Q: What does r2SCAN give for Ta5W3 [P4/mmm]?
A: The atomic volume is 17 Å^3/atom.

Task: estimate the r²SCAN+U result for SrCa2V2O8 [R-3].
Answer: atomic volume 13 Å^3/atom